Simulation summary

Formula & Space group & System & Functional & Remark & Result \\
\hline
LiRuF6 & R-3 & - & HSE06 hybrid DFT & - & magnetization M 0.38 μ_B/atom \\
CsPbCl3 & I4/mcm & in the CsPbBr3 lattice & DFT-LDA & - & computed smallest valence-to-conduction band gap at the same k-point 2.287 eV \\
SrCaIr4Ge4 & Cmmm & (001) in-plane biaxial strain of +0.5% & GGA-PBEsol & - & N(E) within ~0.2 eV of E_F 0.274 states/eV per atom; strain energy per atom 0.705 meV per atom; average in-plane stress (σ_xx + σ_yy)/2 (tensile > 0) 1.270 GPa \\
CuBS2 & I-42d & - & r2SCAN meta-GGA & without LO-TO splitting & highest phonon wavenumber at q = 0 (without LO–TO splitting) 653 cm⁻¹ \\
In3GaTe4 & Cmcm & - & SevenNet-0 (machine-learned potential) & without LO-TO splitting & highest phonon wavenumber at q = 0 (without LO–TO splitting) 191 cm⁻¹ \\
SnSiC & P-3m1 & +1.5% uniaxial strain along [1-100] & r2SCAN meta-GGA & - & mean atomic volume 18.0 Å³/atom \\
ZnAsSe2S & P-1 & on the lattice of ZnPSe2S & rVV10 & - & lowest ω_opt(Γ) (< 0 if imaginary) 28.81 cm⁻¹ \\
Cs2AgAuTe2 & P-6m2 & -1% [0001] uniaxial strain & r2SCAN meta-GGA & without LO-TO splitting & highest phonon wavenumber at q = 0 (without LO–TO splitting) 134 cm⁻¹ \\